Calculated properties

DFT (r2SCAN) gives trigonal CsRb3K2As2 (P3m1) ([0001] axis strained uniaxially by -1%) a V/N of 41.4 A^3/atom.